Simulation summary

Within B3LYP-D4/C-PCM with no outer waters, Sn(C2O4)2²⁻ (aq) (distorted seesaw, singlet, ligand bound by 4 carboxyl O; ligand, in any protonation state: oxalate) is found to have a vibrational zero-point energy of 134.2 kJ/mol and a Sn coordination number of 4.